| crystal | symmetry | case | functional | result |
|---|---|---|---|---|
| NaAgSe | P4/nmm, no. 129 | - | B3LYP | calculated minimum direct energy gap 1.362 eV |
| MgAl₂SnO₆ | P-3m1, no. 164 | -3% biaxial strain in the (0001) plane | MACE-MPA-0+D3(BJ) (machine-learned potential) | energy difference ΔE with respect to the unstrained lattice 25.09 meV atom⁻¹; mean in-plane stress (negative in compression) -13.05 GPa |
| TaMo₇ | P2/m, no. 10 | - | PET-OMat-S (machine-learned potential) | ΔHf 0.0 eV atom⁻¹ |
| Li2TaNbO6 | C2 | - | PBE0@PBE | calculated minimum direct energy gap 6.527 eV |
| In8Se7S | Pm | - | DFT-LDA | volume per atom 28 A^3/atom |
| GeSi2O6 | C222 | +1% uniaxial strain along [001] | rigid-ion Morse (force field) | energy difference ΔE with respect to the unstrained lattice 0.406 meV atom⁻¹; uniaxial stress (+ tensile, − compressive) 0.893 GPa |
| Sc3Zn2InO8 | Cm | - | DFT (PBE) | electron effective mass m* 0.33 mₑ |
| FeCo3Ni | Cm | -0.75% biaxial strain in the (001) plane | PET-OMat-S (machine-learned potential) | volume per atom 11 A^3/atom |
| AlCoPtNi | Pmmm, no. 47 | -2% uniaxial strain along [001] | EAM (force field) | volume per atom 13 A^3/atom |
| AuNiSn₂ | P3m1, no. 156 | - | DFT (PBEsol) | ΔHf -0.3 eV atom⁻¹ |
| 15R-zinc sulfide | R3m, no. 160 | - | Stillinger-Weber (force field) | total-energy difference E − E_P63mc -0.01 meV atom⁻¹ |
| Cu₂InAlO₄ | P-3m1, no. 164 | - | DFT (PBEsol) | calculated Eg 0.7 eV |
| half-Heusler yttrium platinum antimonide | - | - | SevenNet-l3i5 (machine-learned potential) | bulk modulus K 100 GPa |
| TaNbC2 | R-3m | - | MACE-MPA-0 (machine-learned potential) | volume per atom 11 A^3/atom |
| SnSiC₂ | P6₃mc, no. 186 | - | WC | directionally averaged hole effective mass (harmonic mean) 0.518 mₑ |
| SnHfO4 | Cmmm | - | MACE-MPA-0 (machine-learned potential) | G_VRH 92.77 GPa; Hill Young's modulus EH 238.8 GPa |